First-principles data

| crystal | functional | remark | Schottky barrier to the conduction band [eV] | Schottky barrier to the valence band [eV] |
|---|---|---|---|---|
| tetragonal InBi(001)/tetragonal Si<sub>3</sub>Ge(110) [diamond structure (100)] | r²SCAN+rVV10 with HSE06 band edges | this method failed a lab check: a barrier's change between two metals on one substrate | 0.438 | 0.387 |